Computed values

[PET-OMat-S (machine-learned potential)] rubidium hexaiodopalladate (Rb₂PdI₆) [Fm3̄m]: bulk modulus = 9 GPa